Simulation summary

Compound	Symmetry	Theory	Calculated band gap volume deformation potential [eV]	Pressure derivative of the band gap [meV per GPa]	Calculated change in the minimum direct gap per unit volumetric strain [eV]
trigonal CaSiTeO6	P312, #149	r2SCAN meta-GGA	-4.69	40.2	-5.52